First-principles data

We ran LDA on Pd substituting for Pt (10-fold site) in orthorhombic MoPt₂Si₃ (Pmc2₁, #26) (1 in 8) (remark: doubtful: it includes the strain energy of another functional's geometry) and found that its substitutional energy is 0.2 eV.
We ran HSE06 on the (100) surface of In2GeSTe2 (I4mm) (8.4 Å film) (remark: doubtful: this k-mesh is coarse for a metal) and found that its E_vac − E_VBM is 4.6 eV.
When the (110) surface of NbCr (Pm-3m) (6.5 Å film) is calculated with HSE06 (remark: doubtful: it includes the strain energy of another functional's geometry), the surface formation energy is 1.4 J/m².
We ran PET-MAD-S 1.6 (machine-learned potential) on RbCuZnS2 (Cmme) and found that its B0 is 26 GPa.